Simulation summary

Compound & Symmetry & Case & Method & Remark & Result \\
\hline
Rb$_2$LiVS$_4$ & Fddd & - & DFT (PBE) & - & calculated smallest direct gap 1.584 eV \\
NaMoS₃ & Pm3̄m & - & rSCAN & - & density of states within about 0.2 eV of the Fermi level 0.505 states/eV per atom \\
LaYAl$_2$O$_6$ & R32 & -0.5% uniaxial strain along [0001] & HSE06@PBE & - & calculated band gap 6.7 eV \\
zinc-blende SiGe & F-43m & -0.75% biaxial strain in the (001) plane & DFT (PBEsol) & - & density 3.974 g/cm³; mean distance to the nearest neighbour 2.391 Å; shortest distance from Si to its first shell of neighbours 2.391 Å; longest distance from Si to its first shell of neighbours 2.391 Å; strain normal to the (001) plane 0.559 % \\
Ba$_2$SnGeS$_4$ & - & ultrathin sheet & GLLB-SC & - & hole mass (harmonic mean over directions) 0.286 m_e \\
Mn2Pd3Sn & P-3m1 & - & DFT (PBE) & - & volume 16 Å³ per atom \\
Cu$_6$SnSi & Pmm2 & - & DFT (PBEsol) & - & density of states within about 0.2 eV of the Fermi level 0.243 states/eV per atom \\
Pd$_3$Ni$_3$GeSi$_2$ & P-6 & +0.5% biaxial strain in the (0001) plane & DFT (PBE) & - & density of states within about 0.2 eV of the Fermi level 0.267 states/eV per atom; energy relative to the unstrained cell 0.069 meV/atom; mean in-plane stress, positive in tension 0.547 GPa \\
HfGeO$_4$ & Cmmm & +3% biaxial strain in the (001) plane, other dimensions held & HSE06@PBE & - & calculated band gap 3.3 eV \\
Y$_2$GeSiO$_7$ & Pm & - & DFT (PBEsol) & doubtful & hole mass (harmonic mean over directions) 5.958 m_e \\
MoW$_6$Co & P-6m2 & - & DFT (PBEsol) & - & density of states within about 0.2 eV of the Fermi level 1.249 states/eV per atom; spin polarisation near the Fermi level -15.41 %; largest spin moment on one atom 0.578 μB \\
Pd$_2$Se$_3$S & Pc & at 3 GPa & rev-vdW-DF2 & - & lattice constant a 6.114 Å; lattice constant b 6.034 Å; lattice constant c 6.139 Å; density 7.065 g/cm³; mean distance to the nearest neighbour 2.404 Å; shortest distance from S to its first shell of neighbours 2.285 Å \\
LaNi$_2$SnSi & I4mm & - & r2SCAN meta-GGA & - & volume 18 Å³ per atom \\
Sn$_2$SSe$_3$ & C2 & - & DFT (PBE) & doubtful: it relaxed to a cell whose proportions differ from the given one's by over 8% & mean electron mass 0.30 electron masses \\
Zr$_2$TaNbS$_4$Se$_4$ & - & ultrathin sheet, -0.75% biaxial strain in its plane & r2SCAN meta-GGA & - & energy relative to the unstrained cell 1.451 meV/atom; mean in-plane stress, positive in tension -0.776 N/m \\
HoEuNi8B2 & P6/mmm & - & PBE+U & - & lattice constant a 5.024 Å; lattice constant c 6.898 Å \\